Computed values

1. Fr2LiCoF6 in C2/m, no. 12: r2SCAN+U effective DOS Nv (T = 300 K) 2.8e+20 cm⁻³, separation of the two highest valence bands in the VBM spin channel 0.15 eV, energy separation between the spin-up and spin-down valence-band maxima 0.07 eV
2. HfTiSi in P-62m, no. 189: r2SCAN average QTAIM atomic volume of Hf 16.0 Å3, average QTAIM atomic volume of Ti 11.8 Å3, average QTAIM atomic volume of Si 23.5 Å3